reaction Ni(CH2CHCH2)(Cp)* → Ni(CH2CHCH)(Cp)* + H* on Ni/Si-terminated NiSi(111) precovered with 2.6 H per nm², 1.16 nm² cell
functional: rev-vdW-DF2
remark: the surface itself rearranges; the layer rearranges into a higher form than its reference, and a lower one may exist
C-H distance in the transition state (breaking bond): 1.64 Å
magnitude of the transition state's imaginary frequency (rigid slab): 843 cm-1
net Bader charge on the adsorbate in the transition state: -0.90 e
zero-point correction to the forward barrier: -0.16 eV

Zr(C2H5)Cl3(ads) → Zr(C2H4)Cl3(ads) + H(ads) on Al-terminated D023-ZrAl3(110)
functional: rev-vdW-DF2
remark: the barrier may be too low, as DFT didn't follow the whole path
C-H distance in the transition state (breaking bond): 1.56 Å
magnitude of the transition state's imaginary frequency (rigid slab): 608 cm-1
net Bader charge on the adsorbate in the transition state: -1.31 e
zero-point correction to the forward barrier: -0.12 eV

reaction Rh(C2H4)2(acac)* → Rh(CH3C(O)CHC(CH2)O)(C2H4)2* + H* on Rh(211) precovered with 11.2 B per nm², 1.78 nm² cell, acac: acetylacetonate
functional: rev-vdW-DF2
C-H distance in the transition state (breaking bond): 1.48 Å
magnitude of the transition state's imaginary frequency (rigid slab): 945 cm-1
net Bader charge on the adsorbate in the transition state: -0.29 e
zero-point correction to the forward barrier: -0.15 eV

CH3CH2OH(a) → CH2CH2OH(a) + H(a) on the Mo(110) surface with a preadsorbed iodine density of 5.3 atoms/nm², 1.12 nm² cell
functional: rev-vdW-DF2
remark: the barrier may be too high, as the path starts above the reactants' lowest state
C-H distance in the transition state (breaking bond): 1.50 Å
magnitude of the transition state's imaginary frequency (rigid slab): 918 cm-1
net Bader charge on the adsorbate in the transition state: -0.43 e
zero-point correction to the forward barrier: -0.15 eV